1. NaBaAuSnS4 (I-4): r2SCAN+rVV10 Bader partial charge averaged over Na sites 0.85 e, Bader partial charge averaged over Ba sites 1.53 e, Bader partial charge averaged over Au sites 0.13 e, Bader partial charge averaged over Sn sites 1.56 e, Bader partial charge averaged over S sites -1.02 e
2. SrAgGa4 (Cmcm): r²SCAN Bader partial charge averaged over Sr sites 1.33 e, Bader partial charge averaged over Ag sites -0.62 e, Bader partial charge averaged over Ga sites -0.18 e